With revPBE, we obtain for the (110) tetragonal Au1 Ni2 Ti1 Zn2 surface [No. 99] (4.2 Å film) a specific surface energy of 1.55 J/m^2.

Calculations on the (001) orthorhombic Mo1 Si6 W2 surface [No. 21] (6.6 Å film) with DFT-PBE (remark: doubtful: it includes the strain energy of another functional's geometry) yield a specific surface energy of 2.05 J/m^2.

Calculations on the (110) surface of Lu2Si2O7 [C2/m] (15.9 Å film) with DFT-PBEsol yield a specific surface energy of 1.07 J/m^2.

With optB88-vdW, we obtain for the (10-10) surface of wurtzite AlP [P63mc] (6.7 Å film) (remark: doubtful: it includes the strain energy of another functional's geometry) a specific surface energy of 0.98 J/m^2.

With DFT-PBEsol, we obtain for the (110) titanium nitride surface (6.0 Å film) (remark: doubtful: it includes the strain energy of another functional's geometry) a specific surface energy of 3.02 J/m^2.

With DFT (LDA), we obtain for the (11-20) surface of Zn2SSe [P3m1] (3.9 Å film) a specific surface energy of 0.52 J/m^2.

Calculations on the (010) monoclinic N2 Ta1 Zr1 surface [No. 12] (7.6 Å film) with DFT-r2SCAN (remark: doubtful: it includes the strain energy of another functional's geometry) yield a specific surface energy of 2.46 J/m^2.

With DFT (LDA), we obtain for the (100) orthorhombic lanthanum rhodate surface [No. 62] (11.4 Å film) a specific surface energy of 1.64 J/m^2.